* tetragonal GaIr₂LaSi in I4mm, tetragonal: HSE06 softest optical mode frequency at q = 0 (negative if unstable) 117.5 cm^-1
* orthorhombic ZrCdCu₂Te₄ in Aem2, orthorhombic: PET-MAD-S 1.6 (machine-learned potential) softest optical mode frequency at q = 0 (negative if unstable) 23.63 cm^-1
* monoclinic C₂H₆Hg₂O₆S₂ in C2/c, monoclinic, P = 3 GPa: r2SCAN+D3(BJ) softest optical mode frequency at q = 0 (negative if unstable) 29.53 cm^-1
* orthorhombic CdLi₂SiSe₄ in Pmn2₁, orthorhombic: MACE-MPA-0+D3(BJ) (machine-learned potential) softest optical mode frequency at q = 0 (negative if unstable) 34.74 cm^-1